First-principles data

## monoclinic AgRh2Te4 (silver rhodium telluride) (C2/m, No. 12)
r²SCAN+rVV10, with faces that a learned potential relaxed and DFT didn't results
formation energy of a 5 nm particle, from slabs that a learned potential relaxed and DFT didn't: -0.196 eV per atom

## hexagonal CaPt6Hg3B2 (calcium platinum mercury boride) (P6/mmm, No. 191), face: (0 0 1)
r²SCAN, with faces that a learned potential relaxed and DFT didn't results
formation energy of a 5 nm particle, from slabs that a learned potential relaxed and DFT didn't: -0.291 eV per atom

## tetragonal Ag2ZnSiTe4 (I-42m, No. 121), face: (0 0 1)
r²SCAN+rVV10, with faces that a learned potential relaxed and DFT didn't results
formation energy of a 5 nm particle, from slabs that a learned potential relaxed and DFT didn't: -0.063 eV per atom

## hexagonal Pt3Tl2 intermetallic (P63/mmc, No. 194), face: (0 0 1)
r²SCAN, with faces that a learned potential relaxed and DFT didn't results
formation energy of a 5 nm particle, from slabs that a learned potential relaxed and DFT didn't: 0.185 eV per atom

## tetragonal BaPd5Si (barium palladium silicide) (P4/mmm, No. 123)
r²SCAN, with faces that a learned potential relaxed and DFT didn't results
formation energy of a 5 nm particle, from slabs that a learned potential relaxed and DFT didn't: -0.311 eV per atom

## trigonal AgPdTe4 (silver palladium telluride) (P-3m1, No. 164)
optB86b-vdW, with faces that a learned potential relaxed and DFT didn't results
formation energy of a 5 nm particle, from slabs that a learned potential relaxed and DFT didn't: -0.052 eV per atom

## trigonal Zr3C2Te (P-3m1, No. 164)
r²SCAN, with faces that a learned potential relaxed and DFT didn't results
formation energy of a 5 nm particle, from slabs that a learned potential relaxed and DFT didn't: -0.777 eV per atom

## tetragonal AgAuIn2Te4 (silver gold indium telluride) (I-42m, No. 121), face: (0 0 1)
r²SCAN+rVV10, with faces that a learned potential relaxed and DFT didn't results
formation energy of a 5 nm particle, from slabs that a learned potential relaxed and DFT didn't: -0.174 eV per atom

## R-Nb2O5 (C2/m, No. 12)
r²SCAN, with faces that a learned potential relaxed and DFT didn't results
formation energy of a 5 nm particle, from slabs that a learned potential relaxed and DFT didn't: -2.779 eV per atom

## tetragonal Nb4N5 (niobium nitride) (I4/m, No. 87)
r²SCAN, with faces that a learned potential relaxed and DFT didn't results
formation energy of a 5 nm particle, from slabs that a learned potential relaxed and DFT didn't: -1.051 eV per atom

## BaLaZn3 (Cmcm)
r²SCAN+rVV10, with faces that a learned potential relaxed and DFT didn't results
formation energy of a 5 nm particle, from slabs that a learned potential relaxed and DFT didn't: -0.112 eV per atom

## tetragonal ScGeTe (P4/nmm, No. 129)
r²SCAN+rVV10, with faces that a learned potential relaxed and DFT didn't results
formation energy of a 5 nm particle, from slabs that a learned potential relaxed and DFT didn't: -0.780 eV per atom